DFT results

According to hybrid DFT (HSE06), the (100) surface of Cd3Zn2SeTe4 (I-4m2) (6.6 Å film) has a calculated smallest direct gap of 1.975 eV.

At the AM05 level, the trigonal In2GaP2As(10-10) surface (P-3m1) (9.9 Å thick film) shows a work function Φ of 3.91 eV.